At the RPBE on rescaled r2SCAN geometries level, cleavage fracture on a (111) plane decorated with Pt_Ir substitutional defects in iridium (Ir) [Fm-3m] (3.91 Pt per nm² or 1 per 4 primitive cells of the plane, neutral cell, cut between atomic planes 2.22 Å apart) (remark: not checked against measurements) shows a change in rigid work of separation per Pt atom relative to the pure crystal of -0.52 eV, a maximum traction under rigid separation (estimated at the r2SCAN peak-traction opening) of 34.5 GPa and a relative change in peak traction compared with the pure crystal, estimated at the r2SCAN peak opening of -7.5 %.